crystal & case & theory & static permittivity, as AMSET was given it & polar phonon's effective energy [meV] \\
\hline
2H-tungsten diselenide & temperature: 300, carriers: holes, doping: 19 & phonons at Γ and the response to a field (r2SCAN+rVV10) & 11.8 & 33 \\
orthorhombic BiSbSe3 & temperature: 300, carriers: electrons, doping: 19 & phonons at Γ and the response to a field (r2SCAN+rVV10) & 73.3 & 18 \\